Computed values

Compound, Space group, System, Theory, Remark, Surface energy σ [J/m²], lab value
(10-1)-oriented Cd2In4Sn2AsP7 surface, "Cm, monoclinic", -, r2SCAN+rVV10, -, 0.80, -
PdAg intermetallic, "P63/mmc, hexagonal", (20-21) surface plane, r2SCAN meta-GGA, -, 1.30, -
(100)-oriented γ′-TiNi3 surface, -, non-spin-polarized, r2SCAN meta-GGA, -, 2.64, -
magnesium titanium ruthenium sulfide (MgTiRuS4), "Imma, orthorhombic", (121) surface plane, r2SCAN meta-GGA, perhaps lowered by a distortion, 0.54, -
magnesium iron palladium oxide (MgFe2PdO6), "R3, rhombohedral", (10-17) surface plane, r2SCAN+U, may be polar, 1.58, -
(001)-oriented K5MnZrNbO5F6 surface, "P4, tetragonal", differently terminated, r2SCAN+U+rVV10, -, 0.33, -
lanthanum copper oxide (LaCu2O4), "C2/m, monoclinic", (011) surface plane, r2SCAN meta-GGA, -, 0.60, -
lithium strontium antimonide (LiSrSb), "Pnma, orthorhombic", (102) surface plane, r2SCAN+rVV10, -, 0.76, -
lithium bismuth selenide (LiBiSe2), "I41/amd, tetragonal", (102) surface plane, r2SCAN+rVV10, -, 0.43, -
tantalum(IV) carbide (TaC), "P63/mmc, hexagonal", (10-12) surface plane, DFT (PBEsol), -, 3.32, TaC (phase not stated): mean surface energy = 1.29 J/m² (1373 K)
TiSnO3, R3m, (10-11) surface, r2SCAN meta-GGA, may be polar, 0.60, -
LaIrSb3, Pbcm, (100) surface, r2SCAN meta-GGA, perhaps lowered by a distortion, 0.90, -